Simulation summary

Compound  Space group  System  Theory  Result
AlCu₄WTi₂  No. 11  -  r2SCAN  volume per atom 13.8 Å^3/atom
HfLaNO₂  No. 24  substitutional C on the N site, sublattice concentration 1/6  PET-OMat-S (machine-learned potential)  substitution energy E_sub 4.15 eV